First-principles data

| Compound | Symmetry | Theory | Result |
|---|---|---|---|
| Ac2PI | R-3m | LDA | energy of formation -1.4 eV per atom |
| Hf₆Al₇ | R-3m | r²SCAN | theoretical band gap 0.0 eV |
| Ba₃(BO₃)P | P6₃/mmc | G₀W₀@r²SCAN | least direct gap by G0W0 from r2SCAN 3.04 eV; excess of the least direct gap over the band gap by G0W0 from r2SCAN 0.15 eV |
| BiI₃ | C2/m | r²SCAN+rVV10 | net moment 0.0 μB per atom |